Task: estimate the r2SCAN result for Sr2AgGaN in P2_1/m, no. 11.
Answer: plasma frequency 3.06 eV, rms Fermi velocity 4.46 ×10⁵ m/s, resistivity times mean free path 25.5 ×10⁻¹⁶ Ω m², lowest plasma frequency 1.72 eV, highest plasma frequency 4.36 eV and resistivity times mean free path along best axis 14.1 ×10⁻¹⁶ Ω m²

Task: estimate the HSE06 result for RbBa2Ni2F9 in R3m, no. 160.
Answer: computed least direct gap 6.40 eV

Task: estimate the r2SCAN result for Y3Ru2Pd in P4/mmm, no. 123.
Answer: shear modulus 46.8 GPa, Young's modulus 123 GPa, Poisson ratio 0.32, density 7.92 g/cm³, hydrostatic bulk modulus 111 GPa and universal anisotropy index 0.36

Task: estimate the HSE06 result for Li2ZnF4 in C2/m.
Answer: computed band gap 7.6 eV

Q: What does r2SCAN give for MnFe3B4 in Pmm2, no. 25?
A: The electrons per atom (filled shells, Mn 3d) is 5.8, the band centre from the Fermi level (filled shells, Mn 3d) is -2.92 eV, the electrons per atom (filled shells, Fe 3d) is 6.7, the band centre from the Fermi level (filled shells, Fe 3d) is -3.19 eV, the electrons per atom (filled shells, B 2p) is 2.7 and the band centre from the Fermi level (filled shells, B 2p) is -5.69 eV.

Q: What does r2SCAN give for BaAl2Ge2 in I4/mmm, no. 139?
A: The plasma frequency is 6.25 eV, the rms Fermi velocity is 12.1 ×10⁵ m/s, the resistivity times mean free path is 16.3 ×10⁻¹⁶ Ω m², the lowest plasma frequency is 1.80 eV, the highest plasma frequency is 7.54 eV and the resistivity times mean free path along best axis is 11.4 ×10⁻¹⁶ Ω m².

Q: What does r2SCAN give for Ba2AgSn6 in P-3m1, no. 164?
A: The elastic constant (C11) is 49.7 GPa, the elastic constant (C12) is 25.5 GPa, the elastic constant (C13) is 33.5 GPa, the elastic constant (C33) is 79.8 GPa, the elastic constant (C44) is 22.8 GPa and the elastic constant (C14) is -2.9 GPa.

Task: estimate the r²SCAN + spin-orbit coupling result for Ca(HF)(AsF6)2 in P2_1/c, no. 14.
Answer: valence spin splitting 0.00 meV, valence spin splitting coefficient α 0.00 eV Å, conduction spin splitting 0.00 meV and conduction spin splitting coefficient α 0.00 eV Å

Q: What does r²SCAN+rVV10 shifted to the HSE06 gap give for C26H24CdF2N8O10 in P-1, no. 2?
A: The onset of direct absorption at 1 per μm is 4.19 eV, the computed onset above band gap is 0.03 eV, the onset of direct absorption at 10 per μm is 4.24 eV, the direct absorption at 589 nm is 0.00 per μm and the efficiency of an ideal solar cell 0.5 μm thick by direct absorption is 0.0 %.

Task: estimate the r²SCAN+U result for Ag2Mn(BO3)2 in R-3, no. 148.
Answer: hole mass (in the ab plane) 3.6 m_e and hole mass (along c) 6.9 m_e

Task: estimate the r2SCAN result for V2MnCo9 in P4/mmm.
Answer: states at the Fermi level per eV per atom of its element (V 3d) 0.50, states at the Fermi level per eV per atom of its element (Mn 3d) 0.39 and states at the Fermi level per eV per atom of its element (Co 3d) 0.89

Q: What does r2SCAN give for ScPt4Zn3 in I4/mmm, no. 139?
A: The interband ε2 (0.5 eV) is 31, the interband ε2 (0.75 eV) is 42, the interband ε2 (1 eV) is 39, the interband ε2 (1.25 eV) is 36, the interband ε2 (1.5 eV) is 33 and the interband ε2 (2 eV) is 23.